First-principles data

Q: What does HISS give for a Si dangling bond (backed by three O) with B in place of the Si near the interface of nitrided SiO2 on Si(001) (5.9 Å into the amorphous SiO2 from interface 1) (remark: one site in one model; shallow levels aren't counted)?
A: The q for all EF within the Si band gap is 0.00 e.

Task: estimate the r²SCAN result for an N dangling bond (backed by two Si) with added H near the interface of Si3N4 on Si(001) (0.1 Å into the amorphous Si3N4 from interface 2) (remark: one site in one model; shallow levels aren't counted; a lower structure may be missing).
Answer: q for all EF within the Si band gap 0.00 e